Relaxed structures from a DFT study of the recoil ejection of H from the surface of hydroxylated monoclinic HfO2(-111), with 2.3 terminal OH, 2.3 bridging OH and 2.3 H2O per nm²

They can include metastable forms, forms that only their symmetry keeps from distorting, and reference structures, such as a clean host or a free molecule. Many lattices were held, and may come from another functional. Learned potentials proposed many of the starting structures, and made any amorphous part.

A slab (24 H, 36 Hf and 84 O atoms), relaxed in r2SCAN with the first 54 atoms held:
144
Lattice="11.8704 0 0 -4.9449 11.0328 0 0 0 25.4" pbc="T T F"
H 5.781 0.335 2.001
H 0.175 4.016 2.002
H 6.436 7.677 2
H 2.74 1.61 2.149
H 3.403 8.965 2.148
O 3.085 2.509 2.249
H 2.27 3.106 2.204
H 9.008 5.277 2.155
H 8.532 6.772 2.205
O 3.746 9.864 2.249
H 2.931 10.46 2.204
O -2.521 6.178 2.25
O 6.57 0.337 2.549
O 7.226 7.679 2.548
O 0.964 4.016 2.55
H 7.351 2.435 2.778
H 1.745 6.111 2.779
H -3.86 9.795 2.774
O 7.866 3.129 3.224
O 2.26 6.805 3.224
O -3.345 10.486 3.223
O 10.631 0.476 3.784
O 5.025 4.154 3.785
O -0.58 7.831 3.784
O 4.208 0.469 3.934
O -1.398 4.146 3.936
O 4.867 7.824 3.936
Hf 9.511 2.274 4.338
Hf 3.906 5.952 4.338
Hf -1.699 9.63 4.337
Hf 3.778 2.548 4.42
Hf -1.828 6.225 4.42
Hf 4.438 9.903 4.42
O 8.237 0.675 4.487
O 2.632 4.353 4.487
O -2.974 8.031 4.483
Hf 6.253 0.118 4.597
O 1.75 1.951 4.561
Hf 0.649 3.796 4.598
O 8.016 5.628 4.565
Hf 6.913 7.473 4.598
O 2.41 9.307 4.561
Hf 0.501 0.396 4.899
Hf 6.766 4.074 4.9
Hf 1.161 7.751 4.899
O 5.815 2.093 5.198
O 0.21 5.771 5.199
O 6.476 9.449 5.198
O -0.583 2.231 5.48
O 5.682 5.909 5.48
O 0.077 9.586 5.479
O 8.479 3.11 5.806
O 2.873 6.789 5.806
O -2.731 10.466 5.805
O 3.742 2.849 6.461
O -1.862 6.527 6.461
O 4.403 10.204 6.461
O 6.616 0.158 6.845
O 1.011 3.836 6.845
O 7.276 7.514 6.845
O 0.208 0.296 7.016
O 6.473 3.974 7.016
O 0.868 7.651 7.016
Hf 5.458 1.995 7.361
Hf -0.147 5.673 7.361
Hf 6.118 9.351 7.361
O 4.207 0.412 7.603
Hf -0.267 2.294 7.616
O -1.398 4.09 7.602
Hf 5.998 5.972 7.616
O 4.867 7.767 7.602
Hf 0.393 9.649 7.616
O 9.645 1.685 7.819
Hf 8.513 3.482 7.809
O 4.04 5.362 7.818
Hf 2.908 7.16 7.809
O -1.565 9.04 7.818
Hf -2.697 10.837 7.809
Hf 8.397 0.099 8.041
Hf 2.792 3.777 8.041
Hf -2.814 7.455 8.041
O 1.769 1.801 8.403
O 8.035 5.478 8.403
O 2.43 9.156 8.403
O 7.234 1.939 8.563
O 1.629 5.617 8.563
O -3.976 9.294 8.563
O 4.511 2.924 8.94
O -1.095 6.602 8.94
O 5.171 10.279 8.94
O -0.245 2.64 9.627
O 6.021 6.318 9.627
O 0.416 9.995 9.627
O 8.83 3.54 9.941
O 3.224 7.218 9.941
O -2.381 10.896 9.941
O 8.04 0.002 10.19
O 2.435 3.68 10.19
O -3.17 7.358 10.19
Hf 1.48 1.699 10.523
Hf 7.745 5.377 10.523
Hf 2.14 9.055 10.523
Hf 7.593 1.966 10.801
Hf 1.988 5.644 10.801
Hf -3.617 9.322 10.801
O 0.241 0.139 10.868
O 5.608 1.416 10.907
O 6.507 3.817 10.868
O 0.003 5.094 10.907
O 0.902 7.495 10.868
O 6.268 8.771 10.908
Hf 4.476 3.221 10.973
Hf -1.129 6.899 10.973
Hf 5.136 10.577 10.973
Hf -1.27 3.499 11.084
Hf 4.995 7.176 11.084
Hf -0.61 10.854 11.084
O 9.639 1.625 11.468
O 4.034 5.303 11.468
O -1.571 8.98 11.468
O 3.224 1.624 11.618
O 9.49 5.302 11.618
O 3.885 8.98 11.618
O 0.382 2.66 12.188
O 6.647 6.338 12.188
O 1.042 10.015 12.188
H 0.9 3.356 12.637
H 7.165 7.034 12.637
H 1.56 10.712 12.637
O 7.274 1.719 12.843
O 1.669 5.398 12.843
O -3.936 9.076 12.843
O 5.157 3.246 13.146
O -0.448 6.925 13.146
O 5.817 10.603 13.146
H 5.966 2.636 13.197
H 0.361 6.316 13.198
H 6.627 9.994 13.198
H 11.109 0.47 13.265
H 5.506 4.145 13.265
H -0.101 7.825 13.265
H 8.063 1.712 13.398
H 2.459 5.389 13.398
H -3.146 9.068 13.398
